Computed values

Sc₂InN (scandium indium nitride) in P6₃/mmc, temperature: 750
functional: Boltzmann equation in the hybrid HSE06
average fractional linewidth Γ/ω at T = 750 K from the HSE06 phonon BTE: 2.99 %
relative weight of the Wigner coherence term in κ_lat at 750 K (BTE with the HSE06 hybrid functional): 2.52 %